{"compound": "Sc6TeSe3S2", "space_group": "C2/m", "method": "r2SCAN meta-GGA", "occupation n_3d per Sc atom": 2.0, "DOS-weighted average of E − EF over occupied Sc 3d states [eV]": -3.21, "occupation n_5s per Te atom": 1.7, "DOS-weighted average of E − EF over occupied Te 5s states [eV]": -13.02, "occupation n_5p per Te atom": 4.7, "DOS-weighted average of E − EF over occupied Te 5p states [eV]": -4.55}
{"compound": "Ni2CoTeO6", "space_group": "R3", "method": "r²SCAN+U shifted to the HSE06 gap", "refractive index perpendicular to the c axis at 589 nm": 2.12, "refractive index at 589 nm for light polarized along c": 2.11}
{"compound": "RbNbBr6", "space_group": "F-43m", "method": "r²SCAN+rVV10", "distance to the convex hull [meV per atom]": 30, "cohesive energy (E_coh) [eV per atom]": 3.32, "D_calc [g/cm³]": 3.87}
{"compound": "SrMg14VO16", "space_group": "Pmmm", "method": "r²SCAN+U shifted to the HSE06 gap", "index of refraction along a at a wavelength of 589 nm": 1.79, "refractive index for 589 nm light polarised parallel to the b-axis": 1.77, "refractive index at 589 nm for light polarized along c": 1.79}